DFT results

We ran HISS on B on Si's site with added H near the interface of nitrided SiO2 on 4H-SiC(11-20) (1.9 Å into the 4H-SiC from interface 1) (remark: one site in one model; one charge is only metastable; its depth differs with its charge; the same calculation in HSE06 missed its lab check) and found that its 0/-2 trap level above the valence band edge of 4H-SiC is 4.12 eV and its -1/-2 trap level above the valence band edge of 4H-SiC is 4.14 eV.